DFT results

Q: What does CCSD(T)//PBE0-D3(BJ) give for the gas-phase reaction B(SiH3)3 → B(SiH3)2 + SiH3 (remark: not checked against measurements)?
A: The bond-breaking enthalpy at 298 K is 337.2 kJ mol⁻¹.

Task: estimate the r²SCAN-D4//PBE0-D3(BJ) result for the gas-phase reaction Si2H6 → SiH3 + SiH3.
Answer: bond-breaking enthalpy at 298 K 297.2 kJ mol⁻¹

Q: What does PBE0-D3(BJ) give for the gas-phase reaction Ca(OiPr)2 → Ca(OiPr) + OiPr (remark: not checked against measurements)?
A: The bond-breaking enthalpy at 298 K is 381.0 kJ mol⁻¹ and the entropy change of the reaction at 298 K and 1 bar is 156 J/(mol K).

Task: estimate the CCSD(T)//PBE0-D3(BJ) result for the gas-phase reaction TiCl2(OH)2 → TiCl(OH)2 + Cl.
Answer: bond-breaking enthalpy at 298 K 389.7 kJ mol⁻¹

Q: What does PBE0-D3(BJ) give for the gas-phase reaction Ti(MeCp)(OtBu)3 → Ti(MeCp)(OtBu)2 + OtBu (remark: not checked against measurements)?
A: The bond-breaking enthalpy at 298 K is 342.6 kJ mol⁻¹ and the entropy change of the reaction at 298 K and 1 bar is 213 J/(mol K).

Q: What does PBE0-D3(BJ) give for the gas-phase reaction TaO(OiPr)3 → TaO(OiPr)2 + OiPr (remark: not checked against measurements)?
A: The bond-breaking enthalpy at 298 K is 474.8 kJ mol⁻¹ and the entropy change of the reaction at 298 K and 1 bar is 216 J/(mol K).

Q: What does PBE0-D3(BJ) give for the gas-phase reaction LaF2 → LaF + F (remark: not checked against measurements)?
A: The bond-breaking enthalpy at 298 K is 641.0 kJ mol⁻¹ and the entropy change of the reaction at 298 K and 1 bar is 102 J/(mol K).

Task: estimate the ωB97M(2)//PBE0-D3(BJ) result for the gas-phase reaction SiH3Cl → SiH3 + Cl.
Answer: bond-breaking enthalpy at 298 K 455.4 kJ mol⁻¹

Task: estimate the ωB97M-V//PBE0-D3(BJ) result for the gas-phase reaction Rh(Me-amd)(CO)2 → Rh(CO)2 + Me-amd (Me-amd: N,N'-dimethylacetamidinato) (remark: not checked against measurements; unsure, as CCSD(T) disagrees).
Answer: bond-breaking enthalpy at 298 K 369.4 kJ mol⁻¹, ΔrG (298 K, 1 bar) 311 kJ mol⁻¹, ΔrG (500 K, 1 bar) 269 kJ mol⁻¹ and ΔrG (700 K, 1 bar) 226 kJ mol⁻¹

Task: estimate the ωB97M(2)//PBE0-D3(BJ) result for the gas-phase reaction GeMe2(OMe)2 → GeMe2(OMe) + OMe (remark: not checked against measurements).
Answer: bond-breaking enthalpy at 298 K 400.8 kJ mol⁻¹

Task: estimate the CCSD(T)//PBE0-D3(BJ) result for the gas-phase reaction Cd(NEtMe)2 → Cd(NEtMe) + NEtMe (remark: not checked against measurements; the program warned about an electronic state).
Answer: bond-breaking enthalpy at 298 K 293.7 kJ mol⁻¹

Task: estimate the ωB97M(2)//PBE0-D3(BJ) result for the gas-phase reaction GaF → Ga + F (remark: not checked against measurements).
Answer: bond-breaking enthalpy at 298 K 581.3 kJ mol⁻¹